DFT results

compound; space group; theory; volume per atom [Å3/atom]
BaNi₂Al₅; Immm; r2SCAN meta-GGA; 18.3